DFT results

Na3ZnB5O10 (P21/c, no. 14) by r2SCAN shifted to the HSE06 gap → refractive index at long wavelengths 1.54, electronic permittivity 2.38, refractive index at 589 nm 1.55, birefringence at long wavelengths 0.028, birefringence at 589 nm 0.029, Abbe number 71
AuF2 (Immm) by r2SCAN+rVV10 shifted to the HSE06 gap → refractive index at long wavelengths 2.06, electronic permittivity 4.25, refractive index at 589 nm 2.36, birefringence at long wavelengths 0.962, birefringence at 589 nm 1.565, onset of direct absorption at 1 per μm 2.82 eV